* N_O point defect close to the interface of amorphous SiO2 on amorphous InGaZnO4, 6.5 Å into the amorphous InGaZnO4 from interface 1: TASK (remark: one site in one model; the glass itself may hold the carrier; includes a wider rearrangement of the stack; a lower state of another sort isn't counted; an unsure charge correction; the same calculation in HSE06 missed its lab check) (+5/+4) charge transition level above the a-InGaZnO4 VBM 0.99 eV